First-principles data

Task: estimate the r2SCAN+rVV10//rev-vdW-DF2 result for RuF* → Ru* + F* on Ru(0001) (remark: the same calculation in rev-vdW-DF2 missed its lab check).
Answer: activation barrier from the adsorbed reactant 1.07 eV